DFT results

We ran r²SCAN on CsNbB2O6 (Pmn21) and found that its strongest infrared line is 1319 cm-1, its strongest infrared line's intensity is 4311 km/mol, its total infrared intensity is 14545 km/mol and its highest polar longitudinal frequency is 1523 cm-1.
When 2H-molybdenum(IV) telluride (P63/mmc) is calculated with r2SCAN+rVV10 and r2SCAN, the strongest infrared line is 238 cm-1, the strongest infrared line's intensity is 273 km/mol, the total infrared intensity is 300 km/mol and the highest polar longitudinal frequency is 292 cm-1.
We ran r²SCAN on TaPtGa (F-43m) and found that its strongest infrared line is 201 cm-1, its strongest infrared line's intensity is 438 km/mol, its total infrared intensity is 636 km/mol and its highest polar longitudinal frequency is 222 cm-1.
We ran r²SCAN on YScN2 (R-3m) and found that its strongest infrared line is 236 cm-1, its strongest infrared line's intensity is 5928 km/mol, its total infrared intensity is 9204 km/mol and its highest polar longitudinal frequency is 598 cm-1.
When ZnIn2Te3S (P1) is calculated with r2SCAN+rVV10 and r2SCAN, the strongest infrared line is 288 cm-1, the strongest infrared line's intensity is 379 km/mol, the total infrared intensity is 1472 km/mol and the highest polar longitudinal frequency is 307 cm-1.
When Al3O3(PO4) (R3m) is calculated with r²SCAN, the strongest infrared line is 1193 cm-1, the strongest infrared line's intensity is 1843 km/mol, the total infrared intensity is 8836 km/mol and the highest polar longitudinal frequency is 1275 cm-1.
When ScGa(BO3)2 (R-3) is calculated with r²SCAN, the strongest infrared line is 1230 cm-1, the strongest infrared line's intensity is 5335 km/mol, the total infrared intensity is 9709 km/mol and the highest polar longitudinal frequency is 1399 cm-1.
We ran r2SCAN+U+rVV10 and HSE06 on MnSO4·5H2O (P-1) and found that its strongest infrared line is 3452 cm-1, its strongest infrared line's intensity is 2436 km/mol, its total infrared intensity is 18950 km/mol and its highest polar longitudinal frequency is 3713 cm-1.